Q: What does DD-PBE0 on HSE06 geometries give for Ta on Hf's site next to Zr on Hf's site in monoclinic HfO2 (P21/c) (charge 0, spin 1/2, about C1 symmetry, nucleus: Ta with 7 O at 2.01 to 2.23 Å, part of the defect and with the most spin) (remark: transition-metal guests' couplings missed their lab check; much of the isotropic part may be the PAW potential's error; the PAW potential made test molecules' isotropic parts too large; the orbital term is left out, and may be large; the isotropic part lacks core polarization)?
A: The Fermi contact term of the ¹⁸¹Ta hyperfine coupling is -535 MHz.